First-principles data

r²SCAN+rVV10//rev-vdW-DF2 run on decomposition of adsorbed CCCCO to adsorbed CCC and adsorbed CO on the Mo(110) surface (remark: the same calculation in rev-vdW-DF2 missed its lab check) finished: activation barrier from the adsorbed reactant = 0.69 eV
rev-vdW-DF2 run on reaction SiH3OCH(CH2N(CH3)2)(CH3)* → SiH2OCH(CH2N(CH3)2)(CH3)* + H* on Ni/Si-terminated NiSi(010) (axes b < a < c) (remark: this method missed its lab check; it probably has a faster way to split) finished: activation barrier from the adsorbed reactant = 0.04 eV, energy of the transition state relative to the gas-phase reactant = -1.58 eV
optB88-vdW//rev-vdW-DF2 run on surface decomposition of CH2CHCH* to CHCHCH* + H* on the Si termination of CoSi2(111) (remark: the same calculation in rev-vdW-DF2 missed its lab check) finished: activation barrier from the adsorbed reactant = 0.60 eV
RPBE//rev-vdW-DF2 run on CH3C(O)CC(CH)O(ads) → CH2C(O)CC(CH)O(ads) + H(ads) on the Ir(211) surface finished: activation barrier from the adsorbed reactant = 0.91 eV
optB88-vdW//rev-vdW-DF2 run on reaction CF3C(O)2CHC(CF3)O* → hfac* + O* on Ru(0001), hfac: hexafluoroacetylacetonate (remark: the same calculation in rev-vdW-DF2 missed its lab check) finished: activation barrier from the adsorbed reactant = 0.25 eV
RPBE//rev-vdW-DF2 run on acac loss from adsorbed AlH(acac), giving AlH* + acac*, on Rh(111), acac: acetylacetonate finished: activation barrier from the adsorbed reactant = 2.65 eV
rev-vdW-DF2 run on reaction Zr(CH3NCH2)(N(CH3)2)* → Zr(N(CH3)2)* + CH3NCH2* on Si-terminated ZrSi2(021) (axes c < a < b) (remark: this method missed its lab check; the saddle has no imaginary mode on a rigid slab) finished: activation barrier from the adsorbed reactant = 1.12 eV
r²SCAN+rVV10//rev-vdW-DF2 run on surface reaction cyclo[CH(SiI3)CHCHCHCH]* → cyclo[CH(SiI2)CHCHCHCH]* + I* on a C54-TiSi2(111) surface terminated by Si (remark: the same calculation in rev-vdW-DF2 missed its lab check; the barrier may be too low, as DFT didn't follow the whole path) finished: activation barrier from the adsorbed reactant = 0.89 eV, energy of the transition state relative to the gas-phase reactant = -0.09 eV
RPBE//rev-vdW-DF2 run on reaction Al(EtCp)I* → AlI* + (EtCp)* on Al/Co-terminated CoAl(110) finished: activation barrier from the adsorbed reactant = 0.33 eV
optB88-vdW//rev-vdW-DF2 run on reaction Ta((CH3)3CN)(NH2)* → Ta((CH3)3CNH)(NH)* on N-terminated ε-TaN(10-11) (remark: the same calculation in rev-vdW-DF2 missed its lab check) finished: activation barrier from the adsorbed reactant = 2.11 eV
RPBE//rev-vdW-DF2 run on decomposition SiCl2F* → SiCl2* + F* over MnP-structured RhSi (011), Si termination, axes b < a < c finished: activation barrier from the adsorbed reactant = 0.26 eV
r²SCAN+rVV10//rev-vdW-DF2 run on SiClF3(a) → SiF3(a) + Cl(a) on the (110) face of CsCl-prototype RuSi terminated by both Ru and Si (remark: the same calculation in rev-vdW-DF2 missed its lab check) finished: activation barrier from the adsorbed reactant = 0.67 eV, energy of the transition state relative to the gas-phase reactant = 0.34 eV
r²SCAN+rVV10//rev-vdW-DF2 run on reaction Mo((CH3)3CNH)(NH2)* → Mo((CH3)3CNH)(NH)* + H* on Mo/N-terminated β-Mo2N(001) (remark: the same calculation in rev-vdW-DF2 missed its lab check; the program warned about an electronic state) finished: activation barrier from the adsorbed reactant = 1.24 eV
RPBE//rev-vdW-DF2 run on the reaction Ti(N(CH3)2)2(NH)Cl2* → Ti(N(CH3)2)2Cl2* + NH* on N/Ti-terminated TiN(100) finished: activation barrier from the adsorbed reactant = 2.14 eV
r²SCAN+rVV10//rev-vdW-DF2 run on dissociation of adsorbed B2 into 2 B adatoms on the Al-terminated Al3Ti(110) surface (remark: the same calculation in rev-vdW-DF2 missed its lab check; the saddle has no imaginary mode on a rigid slab; a lower path, on which other bonds change too, may exist) finished: activation barrier from the adsorbed reactant = 2.45 eV
RPBE//rev-vdW-DF2 run on the reaction CH3N(C)CH2CH2N(CH)CH3* → CH3N(C)CH2CH2NCH3* + CH* on Al/Ni-terminated NiAl(110) finished: activation barrier from the adsorbed reactant = 0.63 eV